When a substrate-free SnO₂ film (tetragonal rutile, P42/mnm) with (110) orientation and 4 layers of cations (under +2% biaxial strain, clean surfaces) is calculated with r2SCAN+rVV10 (remark: not checked against measurements; the k-mesh can miss a band edge), the bulk-referenced electron affinity (average of the two surfaces) is 6.69 eV. We ran r2SCAN+rVV10 on NH3 adsorbed on a full inhibitor layer of butanethiol (bound by BuSH → C4H9S* + ½ H2; 5.7 per nm²) on bare Ru(0001) (1.57 nm² cell) (remark: includes a rearrangement of the surface) and found that its shortest distance from the molecule's N to the surface's Ru is 2.17 angstrom, its shortest distance from the molecule's H to the surface's S is 2.70 angstrom and its sum of the Bader net atomic charges over the adsorbed molecule is 0.11 e. When an isolated pair of neutral Cl and Ag atoms (lowest electronic state found, head-on collision, by centre-of-mass energy) is calculated with scalar-relativistic MP2 (remark: not checked against measurements), the minimum interatomic separation R_min in a collision at 1 eV is 1.714 angstrom, the minimum interatomic separation R_min in a collision at 3 eV is 1.643 angstrom, the minimum interatomic separation R_min in a collision at 10 eV is 1.489 angstrom, the minimum interatomic separation R_min in a collision at 30 eV is 1.279 angstrom, the minimum interatomic separation R_min in a collision at 100 eV is 1.019 angstrom and the minimum interatomic separation R_min in a collision at 300 eV is 0.800 angstrom. When an In atom (bonded to 6 O at 2.12 to 2.24 Å) in amorphous In-Ga oxide (In:Ga = 2:1) (defect-free, quenched sample 2) is calculated with DFT-r2SCAN (remark: such values missed their lab check, which had only other elements; a learned potential made the glass; the sign means little, as η is near 1), the C_Q (e²qQ/h) of ¹¹⁵In is 136 MHz and the electric-field-gradient (EFG) asymmetry η is 0.95. When a substitutional selenium impurity at the silicon site (Se_Si) in hexagonal MoSi₂ is calculated with DFT-r2SCAN, the number of unpaired electrons per defect of charge +2 is 0.0, the number of unpaired electrons per defect of charge +1 is 1, the number of unpaired electrons per defect of charge 0 is 0.0 and the Se site-projected magnetic moment inside the PAW augmentation sphere, defect charge +1 is 0.05 Bohr magnetons. We ran HSE06-D3(BJ)//r2SCAN+rVV10 on the reaction Hf(CF3COO)4* + 4 H* (on O) → Hf vacancy holding 4 H + Hf(CF3COO)4(g) at a top Hf atom (originally bonded to 5 O) on bare amorphous HfO2 (1.19 nm² cell) (remark: not checked against measurements; a state may be metastable; crowded by its periodic images; one patch of a glass that a learned potential made) and found that its energy cost of releasing the etch product from the surface into the gas phase is 4.30 eV. When the N vacancy in α-GaN (direction-averaged, defect charge +3, carrier-phonon scattering not included) is calculated with r2SCAN + T-matrix and Boltzmann transport (remark: this method missed its lab check on dopants that give free carriers; the defect's scattering is probably a little low; a lower structure may have been missed; this charge state may not be the stable one), the n_defect for a 10% reduction in κL at 300 K is 3.9e+18 per cm³ and the n_defect for a 50% reduction in κL at 300 K is 5.4e+19 per cm³. When A15 Mo₃Sn ((111)-oriented single crystal, current direction [101̄], completely diffuse boundary scattering at the surfaces) is calculated with r2SCAN + a Boltzmann size-effect model (remark: not checked against measurements; its bulk resistivity comes from a calculation that missed its lab check), the 295 K resistivity of a square nanowire, 5 nm × 5 nm cross-section is 36.1 μΩ-cm, the 295 K resistivity of a square nanowire, 10 nm × 10 nm cross-section is 26.5 μΩ-cm and the 295 K resistivity of a square nanowire, 20 nm × 20 nm cross-section is 21.8 μΩ-cm.